First-principles data

Q: What does r²SCAN+D3(BJ) give for Nb4Te7S in P3m1 (remark: doubtful: the cells may differ in a second way, such as a distortion that only some of them made, so their differences needn't come from the stated change)?
A: The lattice parameter c is 6.476 Å.

Q: What does r²SCAN give for monoclinic Pb5Se2Sn2Te5 in Cm, no. 8 (remark: doubtful: the cell may not be fully relaxed)?
A: The lattice parameter c is 25.93 Å.